Calculated properties

[DFT (r2SCAN)] Sc2Ru3Si5 (space group Ibam, orthorhombic): Sc 3d contribution to N(E_F) in states per eV per Sc atom = 0.16, Ru 4d contribution to N(E_F) in states per eV per Ru atom = 0.18, Si 3p contribution to N(E_F) in states per eV per Si atom = 0.078
[DFT (r2SCAN)] Cu6Zn3Ga2 (space group C2/m): Cu 3d contribution to N(E_F) in states per eV per Cu atom = 0.068, Zn 3d contribution to N(E_F) in states per eV per Zn atom = 0.006, Ga 4s contribution to N(E_F) in states per eV per Ga atom = 0.046, Ga 4p contribution to N(E_F) in states per eV per Ga atom = 0.31
[DFT (r2SCAN)] La2Pd2Zn15 (space group R-3m): La 5d contribution to N(E_F) in states per eV per La atom = 1.05, La 4f contribution to N(E_F) in states per eV per La atom = 0.097, Pd 4d contribution to N(E_F) in states per eV per Pd atom = 0.19, Zn 3d contribution to N(E_F) in states per eV per Zn atom = 0.009
[DFT (r2SCAN)] Li3Mn2NpSe6 (space group C2/m): Mn 3d contribution to N(E_F) in states per eV per Mn atom = 0.49, Np 6d contribution to N(E_F) in states per eV per Np atom = 0.084, Np 5f contribution to N(E_F) in states per eV per Np atom = 0.41, Se 4p contribution to N(E_F) in states per eV per Se atom = 0.56
[DFT (r2SCAN)] YNi3Cu2 (space group P6/mmm, hexagonal): Y 4d contribution to N(E_F) in states per eV per Y atom = 0.40, Ni 3d contribution to N(E_F) in states per eV per Ni atom = 0.82, Cu 3d contribution to N(E_F) in states per eV per Cu atom = 0.11
[DFT (r2SCAN)] TaFe4Ru (space group F-43m, cubic): Ta 5d contribution to N(E_F) in states per eV per Ta atom = 0.80, Fe 3d contribution to N(E_F) in states per eV per Fe atom = 0.62, Ru 4d contribution to N(E_F) in states per eV per Ru atom = 0.86
[DFT (r2SCAN)] VP (space group Pnma, orthorhombic): V 3d contribution to N(E_F) in states per eV per V atom = 0.61, P 3p contribution to N(E_F) in states per eV per P atom = 0.074
[DFT (r2SCAN)] Sc4GeSbTe2 (space group P2/m): Sc 3d contribution to N(E_F) in states per eV per Sc atom = 0.54, Ge 4s contribution to N(E_F) in states per eV per Ge atom = 0.002, Ge 4p contribution to N(E_F) in states per eV per Ge atom = 0.057, Sb 5s contribution to N(E_F) in states per eV per Sb atom = 0.003, Sb 5p contribution to N(E_F) in states per eV per Sb atom = 0.055, Te 5s contribution to N(E_F) in states per eV per Te atom = 0.002
[DFT (r2SCAN)] Mg5Pd6Al (space group Immm, orthorhombic): Pd 4d contribution to N(E_F) in states per eV per Pd atom = 0.23, Al 3p contribution to N(E_F) in states per eV per Al atom = 0.66
[DFT (r2SCAN)] Sc3TiAl8 (space group R3m): Sc 3d contribution to N(E_F) in states per eV per Sc atom = 0.74, Ti 3d contribution to N(E_F) in states per eV per Ti atom = 1.12, Al 3p contribution to N(E_F) in states per eV per Al atom = 0.13
[DFT (r2SCAN)] Sc2Nb (space group C2/m, monoclinic): Sc 3d contribution to N(E_F) in states per eV per Sc atom = 0.74, Nb 4d contribution to N(E_F) in states per eV per Nb atom = 0.73
[DFT (r2SCAN)] Hf2Zr2Co2In5 (space group P2/m): Hf 5d contribution to N(E_F) in states per eV per Hf atom = 0.38, Zr 4d contribution to N(E_F) in states per eV per Zr atom = 0.53, Co 3d contribution to N(E_F) in states per eV per Co atom = 0.26, In 5s contribution to N(E_F) in states per eV per In atom = 0.014, In 5p contribution to N(E_F) in states per eV per In atom = 0.16